Computed values

CaCoMnGe2 [I-4m2, no. 119]
functional: DFT-r2SCAN
net spin moment: 0.94 Bohr magnetons per atom

Fe3Al2Ge [P-3m1, no. 164]
functional: DFT (LDA)
net spin moment: 0.17 Bohr magnetons per atom